a mean-field microkinetic model on optB88-vdW//rev-vdW-DF2 (worse than guessing on published processes) gives thermal atomic layer deposition of ZrSi<sub>2</sub> on Si-terminated ZrSi<sub>2</sub>(021) (cell setting c < a < b) using ZrF<sub>4</sub> followed by SiH<sub>2</sub>Cl<sub>2</sub> (doses: 10 Pa for 2 s then 100 Pa for 10 s, with 5 s purges) (remark: this model missed its lab check; some by-products' volatility is assumed; no growth of ZrSi2; that may be false, as this functional puts deposition too far uphill) a net Si GPC at 300 °C of 0.015 atoms/nm², a net Zr GPC at 300 °C of 0.0076 atoms/nm², a net Si GPC at 400 °C of 0.14 atoms/nm² and a net Zr GPC at 400 °C of 0.073 atoms/nm².
a mean-field microkinetic model on optB88-vdW//rev-vdW-DF2 (worse than guessing on published processes) gives thermal ALD of TiSi<sub>2</sub> on Si/Ti-terminated C54-TiSi<sub>2</sub>(131) (axes a < b < c) from Ti(N(CH<sub>3</sub>)<sub>2</sub>)4, then SiH<sub>2</sub>Cl<sub>2</sub> (doses: 10 Pa for 2 s then 100 Pa for 10 s, with 5 s purges) (remark: this model missed its lab check; the model has no sink for the precursor's carbon, so any that stays limits growth; saturation is unsure, as dense layers rebuild the surface; no growth of TiSi2, with solid C favoured; that may be false, as this functional puts deposition too far uphill) a net Si GPC at 200 °C of 0.00 atoms/nm², a net Ti GPC at 200 °C of 0.00 atoms/nm², a net Si GPC at 300 °C of 0.0052 atoms/nm², a net Ti GPC at 300 °C of 0.00 atoms/nm², a net Si GPC at 400 °C of 0.00 atoms/nm² and a net Ti GPC at 400 °C of 0.00 atoms/nm².